DFT results

Crystal & Space group & Case & Method & Result \\
\hline
MnFe4Co3 & Pm & -1% uniaxial strain along [001] & PBEsol & density of states within about 0.2 eV of the Fermi level 0.942 states/eV per atom; spin polarisation near the Fermi level 1.50 %; largest spin moment on one atom 2.528 μB; energy relative to the unstrained cell 1.410 meV/atom; uniaxial stress, positive in tension -3.524 GPa \\
CoSe & P63/mmc & at 2 GPa & vdW-DF-C09 & density of states within about 0.2 eV of the Fermi level 1.023 states/eV per atom; mean Fermi velocity 3.045 10⁵ m/s \\
Cr1 Mo1 O6 & P4/mmm, No. 123 & - & LDA & density of states within about 0.2 eV of the Fermi level 0.460 states/eV per atom \\
Ag6 Au1 Pd1 & P4/mmm, No. 123 & - & vdW-DF-cx & density of states within about 0.2 eV of the Fermi level 0.223 states/eV per atom \\
Mo3Cr3Sn2 & R32 & - & LDA (VWN) & density of states within about 0.2 eV of the Fermi level 0.817 states/eV per atom \\
Ge5 Si1 Sn2 & R3m, No. 160 & - & r2SCAN+rVV10 & density of states within about 0.2 eV of the Fermi level 0.028 states/eV per atom \\
Ge2 Hf1 Ni3 Si2 & Pm, No. 6 & pressure: 3 GPa & PBE & density of states within about 0.2 eV of the Fermi level 0.465 states/eV per atom \\
C4 Ta2 W1 Zr1 & Cmmm, No. 65 & biaxially strained by +1% in the (010) plane & PBEsol & density of states within about 0.2 eV of the Fermi level 0.314 states/eV per atom \\
Pd2 Si1 & P$\bar{6}$2m, No. 189 & - & PBEsol & density of states within about 0.2 eV of the Fermi level 0.224 states/eV per atom \\
Ag1 In1 & P$\bar{6}$m2, No. 187 & - & WC+SOC & density of states within about 0.2 eV of the Fermi level 0.286 states/eV per atom; mean Fermi velocity 11.26 10⁵ m/s \\
Ni1 W1 & P4/mmm, No. 123 & [100], [001] shear strain component = +1.2% & AM05 & density of states within about 0.2 eV of the Fermi level 0.908 states/eV per atom; energy relative to the unstrained cell 1.062 meV/atom; shear stress 2.177 GPa \\
Ag3 Cu1 Ni2 Sn2 & Pm, No. 6 & [100], [010] shear strain component = +2.25% & PBEsol & density of states within about 0.2 eV of the Fermi level 0.445 states/eV per atom; energy relative to the unstrained cell 0.414 meV/atom; shear stress 0.377 GPa \\
Hf2ZrTiSi4 & Pm & - & RPBE & density of states within about 0.2 eV of the Fermi level 0.261 states/eV per atom \\
ZrTiSi2 & Pmn21 & - & PBE & density of states within about 0.2 eV of the Fermi level 0.309 states/eV per atom \\
Nb1 O6 Sr2 Ti1 & P4/mmm, No. 123 & +0.5% uniaxial strain parallel to [100] & PBE & density of states within about 0.2 eV of the Fermi level 0.205 states/eV per atom; energy relative to the unstrained cell 0.235 meV/atom; uniaxial stress, positive in tension 1.426 GPa \\
Se4 Sn1 V1 & P$\bar{3}$m1, No. 164 & - & LDA (VWN) & density of states within about 0.2 eV of the Fermi level 0.457 states/eV per atom; spin polarisation near the Fermi level 62.66 %; largest spin moment on one atom 1.172 μB \\
Ag1 Bi2 In1 & Immm, No. 71 & biaxially strained by -2% in the (001) plane & MS2 & density of states within about 0.2 eV of the Fermi level 0.465 states/eV per atom; mean Fermi velocity 9.292 10⁵ m/s \\
BeHg2SiC2 & P-6m2 & - & LDA & density of states within about 0.2 eV of the Fermi level 0.365 states/eV per atom \\
Cu1 Se2 Zn1 & R3m, No. 160 & - & PBEsol & density of states within about 0.2 eV of the Fermi level 0.477 states/eV per atom; mean Fermi velocity 4.600 10⁵ m/s \\
Al3 Cu1 Pr1 & I4mm, No. 107 & - & PBEsol & density of states within about 0.2 eV of the Fermi level 1.795 states/eV per atom; spin polarisation near the Fermi level 82.04 %; largest spin moment on one atom 1.925 μB \\
Mo1 N3 W2 & P$\bar{6}$m2, No. 187 & - & r2SCAN & density of states within about 0.2 eV of the Fermi level 0.536 states/eV per atom \\
Hf1 N3 Zr2 & I4/mmm, No. 139 & - & WC & density of states within about 0.2 eV of the Fermi level 0.317 states/eV per atom \\
B2 WMo & - & biaxially strained by +0.75% in the (001) plane & r2SCAN & density of states within about 0.2 eV of the Fermi level 0.474 states/eV per atom; energy relative to the unstrained cell 3.120 meV/atom; mean in-plane stress, positive in tension 4.298 GPa \\
C1 N2 Nb4 & I4/mmm, No. 139 & biaxially strained by +1.5% in the (001) plane & LAK & density of states within about 0.2 eV of the Fermi level 0.444 states/eV per atom \\